First-principles data

crystal, space group, system, method, remark, result
BNO4, I-4, -, SevenNet-l3i5+D3(BJ) (machine-learned potential), -, isotropic shear modulus μ (Hill approximation) 104.5 GPa; VRH Young's modulus 239.3 GPa; elastic stiffness coefficient c11 236.7 GPa; elastic stiffness coefficient c12 -27.16 GPa; elastic stiffness coefficient c13 98.29 GPa; elastic stiffness coefficient c33 273.8 GPa
NbVO5, Cc, -, PET-OMat-S (machine-learned potential), without LO-TO splitting, highest optical phonon frequency at Γ 915 cm-1
RhCo, R-3m, -, GGA-PBEsol, doubtful, magnetic moment per atom 1.04 μB/atom
W3Mo5N8, P-6m2, at 5 GPa, MACE-MPA-0 (machine-learned potential), -, mean atomic volume 9.8 Å³/atom